Simulation summary

When an interstitial H atom in Tb3CuSiSe7 [P6_3] is calculated with r2SCAN with HSE06 band edges (remark: further charges may be stable; 4f levels left out), the transition level above valence band (+1/-1) is 1.00 eV and the transition level below conduction band (+1/-1) is 1.35 eV.
When a vacant O site in LiInMo3O8 [P3m1] (site 3d at 0.16 0.84 0.78) is calculated with r2SCAN with HSE06 band edges, the transition level above valence band (+2/+1) is 1.00 eV, the transition level below conduction band (+2/+1) is 1.68 eV, the transition level above valence band (+1/0) is 1.07 eV, the transition level below conduction band (+1/0) is 1.61 eV, the transition level above valence band (0/-1) is 2.12 eV and the transition level below conduction band (0/-1) is 0.56 eV.
We ran HSE06 on substitutional Cl on the Se site in Th2Se5 [Pbcn] (site 4c at 0 0.75 0.25) (remark: further charges may be stable) and found that its transition level above valence band (+1/0) is 1.36 eV and its transition level below conduction band (+1/0) is 0.00 eV.
We ran r2SCAN with HSE06 band edges on a vacant O site in burpalite (Na2CaZrSi2O7F2) (site 4e at 0.13 0.52 0.23) (remark: further charges may be stable) and found that its transition level above valence band (+2/0) is 3.69 eV and its transition level below conduction band (+2/0) is 3.04 eV.